PET-MAD-S 1.6 (machine-learned potential) predicts that GaAl3BSb5 in R3m has a lowest zone-center optical phonon frequency (negative if imaginary) of 37.69 cm⁻¹.
SevenNet-0 (machine-learned potential) gives BaSnZrTiO6 in P4mm a cell volume per atom of 14.6 Å^3/atom.